{"formula": "CuNbO3F", "sg": "P-1", "xc": "r²SCAN", "K0 [GPa]": 108}
{"formula": "W3NiB3", "sg": "Cmcm", "xc": "RPBE", "RPBE ΔE_ads(*H) [eV]": -0.75}